According to PBEsol, an ordered substitutional alloy with O occupying 1/16 of the Si sites in Si (Fd-3m) ([111] tensile test of neutral orthorhombic Imm2 Si15O, all but the axial stress relaxed) (remark: the cell distorts with no load, and only one orientation of that was followed) has a true tensile stress at 1% strain of 1.36 GPa, a true tensile stress at 2.5% strain of 3.31 GPa, a true tensile stress at 5% strain of 6.45 GPa, a true tensile stress at 7.5% strain of 9.33 GPa, a true tensile stress at 10% strain of 11.9 GPa and a true tensile stress at 12.5% strain of 14.0 GPa. At the PBEsol level, LiNbO3 (R3c) (LiNbO3-type structure, in uniaxial strain normal to (0001), lateral lattice held) (remark: past the first instability in r2SCAN) shows a true tensile stress at 12% strain of 20.6 GPa, a true tensile stress at 15% strain of 23.5 GPa, a true tensile stress at 16.5% strain of 24.4 GPa, a true tensile stress at 18% strain of 24.2 GPa, a true tensile stress at 19.5% strain of 23.9 GPa and a true tensile stress at 21% strain of 23.5 GPa. At the r2SCAN level, InP (F-43m) (in tension along [210], other stresses relaxed) shows a true tensile stress at 15% strain of 10.2 GPa, a true tensile stress at 17.5% strain of 11.2 GPa, a true tensile stress at 20% strain of 12.0 GPa, a true tensile stress at 22.5% strain of 12.5 GPa, a true tensile stress at 25% strain of 12.5 GPa and a true tensile stress at 26.2% strain of 12.5 GPa. According to RPBE, CoSi2 (Fm-3m) (fluorite-type structure, in uniaxial strain normal to (111), lateral lattice held) has a true tensile stress at 1.2% strain of 3.28 GPa, a true tensile stress at 3% strain of 7.67 GPa, a true tensile stress at 6% strain of 13.1 GPa, a true tensile stress at 9% strain of 15.6 GPa, a true tensile stress at 12% strain of 17.8 GPa and a true tensile stress at 15% strain of 21.3 GPa. At the PBEsol level, Ir (Fm-3m) ([111] tensile test under a steady hydrostatic tensile preload of 2 GPa, otherwise free to deform, stress and strain zeroed after preloading) (remark: past the first instability in r2SCAN) shows a true tensile stress at 7.5% strain of 37.3 GPa, a true tensile stress at 10% strain of 44.4 GPa, a true tensile stress at 12.5% strain of 48.4 GPa, a true tensile stress at 15% strain of 50.0 GPa, a true tensile stress at 17.5% strain of 50.4 GPa and a true tensile stress at 20% strain of 49.9 GPa. According to PBEsol, an ordered substitutional alloy with Be occupying 1/8 of the Al sites in AlN (P63mc) (wurtzite, charge-neutral Al7BeN8 supercell, space group P3m1, uniaxial tension along [0001], other stress components relaxed) has a true tensile stress at 12.5% strain of 31.9 GPa. According to PBEsol, TiN (Fm-3m) (tensile axis ∥ [100], all other σij = 0) (remark: past the first instability in r2SCAN) has a true tensile stress at 10% strain of 33.6 GPa, a true tensile stress at 12.5% strain of 35.4 GPa, a true tensile stress at 15% strain of 35.6 GPa and a true tensile stress at 17.5% strain of 34.7 GPa. According to r2SCAN, SiO2 (P3121) (α-quartz structure, in tension along [2-1-13], other stresses relaxed) (remark: the indices depend on the axes' setting, which may be turned 180° about c from the usual one) has a true tensile stress at 17.5% strain of 26.9 GPa, a true tensile stress at 20% strain of 31.9 GPa, a true tensile stress at 22.5% strain of 36.7 GPa, a true tensile stress at 25% strain of 41.2 GPa, a true tensile stress at 27.5% strain of 45.4 GPa and a true tensile stress at 30% strain of 49.0 GPa. At the PBEsol level, Rh (Fm-3m) ([111] tensile test under a steady hydrostatic tensile preload of 2 GPa, otherwise free to deform, stress and strain zeroed after preloading) shows a true tensile stress at 1% strain of 4.86 GPa, a true tensile stress at 2.5% strain of 11.5 GPa, a true tensile stress at 5% strain of 20.8 GPa and a true tensile stress at 7.5% strain of 28.1 GPa. According to PBEsol, Al3Sc (Pm-3m) (L1_2 structure, uniaxial tension along [111], all other stress components relaxed) has a true tensile stress at 1% strain of 1.81 GPa, a true tensile stress at 2.5% strain of 4.25 GPa, a true tensile stress at 5% strain of 7.65 GPa, a true tensile stress at 7.5% strain of 10.3 GPa, a true tensile stress at 10% strain of 12.6 GPa and a true tensile stress at 12.5% strain of 14.3 GPa. According to r2SCAN, Ru (P63/mmc) (stretched along [0001] with all other stress components relaxed to a constant 8 GPa hydrostatic pressure, stress and strain in excess of their hydrostatic values) (remark: past the first instability in r2SCAN) has a true tensile stress at 25% strain of 57.2 GPa. At the r2SCAN level, W (Im-3m) (tensile axis ∥ [111], all other σij = 0) shows a true tensile stress at 1% strain of 3.94 GPa, a true tensile stress at 2.5% strain of 9.01 GPa, a true tensile stress at 5% strain of 15.9 GPa, a true tensile stress at 7.5% strain of 21.9 GPa, a true tensile stress at 10% strain of 25.9 GPa and a true tensile stress at 12.5% strain of 29.9 GPa. According to PBEsol, an ordered substitutional alloy with Al occupying 1/4 of the Ga sites in GaAs (F-43m) (cell formula Ga3AlAs4, SG P-43m, charge 0, tensile axis [111], other σij = 0) has a true tensile stress at 1% strain of 1.28 GPa, a true tensile stress at 2.5% strain of 3.14 GPa, a true tensile stress at 5% strain of 6.06 GPa, a true tensile stress at 7.5% strain of 8.57 GPa, a true tensile stress at 10% strain of 10.7 GPa and a true tensile stress at 12.5% strain of 12.2 GPa. According to PBEsol, Ta (Im-3m) (strained along the (111) plane normal, no lateral cell relaxation) (remark: past the first instability in r2SCAN) has a true tensile stress at 45% strain of 37.4 GPa, a true tensile stress at 48% strain of 37.2 GPa, a true tensile stress at 51% strain of 36.9 GPa and a true tensile stress at 54% strain of 36.3 GPa. According to PBEsol, TaN (P-6m2) (structure type WC, [2-1-10] tensile test at a constant 4 GPa confining pressure, otherwise relaxed, stress and strain zeroed after hydrostatic loading) has a true tensile stress at 27.5% strain of 63.7 GPa. According to RPBE, AuAl2 (Fm-3m) (CaF2 prototype, tensile axis ∥ [100], all other σij = 0) has a true tensile stress at 15% strain of 8.40 GPa. According to PBEsol, Nb (Im-3m) (tensile axis ∥ [100], all other σij = 0) (remark: past the first instability in r2SCAN) has a true tensile stress at 20% strain of 18.3 GPa. According to PBEsol, Ge (Fd-3m) (tensile axis ∥ [100], all other σij = 0) has a true tensile stress at 27.5% strain of 14.5 GPa. At the PBEsol level, NiAl (Pm-3m) (under a constant hydrostatic pressure of 8 GPa, in tension along [111], other stresses relaxed, stress and strain counted from the hydrostatic state) (remark: past the first instability in r2SCAN) shows a true tensile stress at 15% strain of 26.3 GPa, a true tensile stress at 17.5% strain of 27.3 GPa, a true tensile stress at 20% strain of 27.9 GPa, a true tensile stress at 22.5% strain of 28.3 GPa, a true tensile stress at 25% strain of 28.5 GPa and a true tensile stress at 27.5% strain of 28.3 GPa. According to PBEsol, MoSi2 (I4/mmm) (C11b, uniaxial tension along [001] superimposed on a constant 4 GPa hydrostatic pressure, remaining stresses relaxed, stress and strain zeroed at the hydrostatic state) (remark: past the first instability in r2SCAN) has a true tensile stress at 12.5% strain of 36.2 GPa, a true tensile stress at 15% strain of 38.4 GPa, a true tensile stress at 17.5% strain of 39.4 GPa, a true tensile stress at 20% strain of 39.6 GPa, a true tensile stress at 22.5% strain of 39.1 GPa and a true tensile stress at 25% strain of 38.1 GPa. At the RPBE level, WSi2 (I4/mmm) (C11b structure, in uniaxial strain normal to (110), lateral lattice held) (remark: past the first instability in r2SCAN) shows a true tensile stress at 12% strain of 32.9 GPa, a true tensile stress at 15% strain of 36.0 GPa, a true tensile stress at 18% strain of 38.0 GPa, a true tensile stress at 21% strain of 38.8 GPa, a true tensile stress at 24% strain of 38.8 GPa and a true tensile stress at 27% strain of 38.1 GPa. According to r2SCAN, AlAs (F-43m) (tensile axis ∥ [110], all other σij = 0) has a true tensile stress at 15% strain of 12.4 GPa, a true tensile stress at 17.5% strain of 13.5 GPa, a true tensile stress at 20% strain of 14.4 GPa, a true tensile stress at 22.5% strain of 15.1 GPa, a true tensile stress at 25% strain of 15.6 GPa and a true tensile stress at 27.5% strain of 15.7 GPa. At the PBEsol level, C (Fd-3m) (strained along the (111) plane normal, no lateral cell relaxation) shows a true tensile stress at 1.2% strain of 14.0 GPa, a true tensile stress at 3% strain of 33.0 GPa, a true tensile stress at 6% strain of 58.9 GPa, a true tensile stress at 9% strain of 77.4 GPa, a true tensile stress at 12% strain of 87.7 GPa and a true tensile stress at 13.1% strain of 88.4 GPa. According to RPBE, TiSi2 (Fddd) (C54, lattice parameters b < a < c, under purely uniaxial tensile stress in the [010] direction) has a true tensile stress at 15% strain of 24.3 GPa, a true tensile stress at 17.5% strain of 25.2 GPa, a true tensile stress at 20% strain of 25.3 GPa and a true tensile stress at 22.5% strain of 24.7 GPa. According to r2SCAN, NbN (Fm-3m) (tensile axis ∥ [110], all other σij = 0) (remark: in r2SCAN the structure is unstable, or nearly so, even before it's strained) has a true tensile stress at 1% strain of 2.26 GPa, a true tensile stress at 2.5% strain of 6.09 GPa, a true tensile stress at 5% strain of 10.7 GPa, a true tensile stress at 6.2% strain of 12.3 GPa, a true tensile stress at 6.6% strain of 12.3 GPa and a true tensile stress at 6.9% strain of 12.3 GPa. At the PBEsol level, Al (Fm-3m) (stretched along [100] with all other stress components relaxed to a constant 8 GPa hydrostatic pressure, stress and strain in excess of their hydrostatic values) (remark: past the first instability in r2SCAN) shows a true tensile stress at 32.5% strain of 20.6 GPa, a true tensile stress at 35% strain of 20.9 GPa, a true tensile stress at 37.5% strain of 21.2 GPa, a true tensile stress at 40% strain of 21.2 GPa, a true tensile stress at 42.5% strain of 21.2 GPa and a true tensile stress at 45% strain of 21.1 GPa. At the r2SCAN level, GaN (P63mc) (hexagonal wurtzite, one-dimensional strain perpendicular to (11-20), lateral cell dimensions kept constant) shows a true tensile stress at 18% strain of 38.7 GPa, a true tensile stress at 21% strain of 40.3 GPa, a true tensile stress at 24% strain of 41.0 GPa, a true tensile stress at 27% strain of 40.8 GPa and a true tensile stress at 30% strain of 39.8 GPa. According to RPBE, ZnO (P63mc) (wurtzite, uniaxial tension along [0001], all other stress components relaxed) has a true tensile stress at 13.8% strain of 16.9 GPa and a true tensile stress at 15% strain of 10.8 GPa. At the r2SCAN level, Al2O3 (R-3c) (corundum-type structure, in uniaxial strain normal to (11-20), lateral lattice held) shows a true tensile stress at 1.2% strain of 5.85 GPa, a true tensile stress at 3% strain of 14.0 GPa, a true tensile stress at 6% strain of 25.8 GPa, a true tensile stress at 9% strain of 34.7 GPa and a true tensile stress at 12% strain of 40.4 GPa. At the PBEsol level, Cu (Fm-3m) (tensile axis ∥ [100], all other σij = 0) (remark: past the first instability in r2SCAN) shows a true tensile stress at 40% strain of 29.2 GPa, a true tensile stress at 42.5% strain of 28.9 GPa and a true tensile stress at 45% strain of 28.4 GPa. At the PBEsol level, HfO2 (P21/c) (baddeleyite, a < b < c, β = 100°, uniaxial tensile stress along [001]) shows a true tensile stress at 8.8% strain of 18.8 GPa and a true tensile stress at 9.1% strain of 18.6 GPa. At the PBEsol level, Fe (Im-3m) (tensile axis ∥ [100], all other σij = 0) (remark: functionals differ widely for this metal) shows a true tensile stress at 15% strain of 16.1 GPa, a true tensile stress at 16.2% strain of 16.6 GPa, a true tensile stress at 17.5% strain of 16.8 GPa, a true tensile stress at 18.6% strain of 16.9 GPa, a true tensile stress at 20% strain of 16.7 GPa and a true tensile stress at 22.5% strain of 15.5 GPa.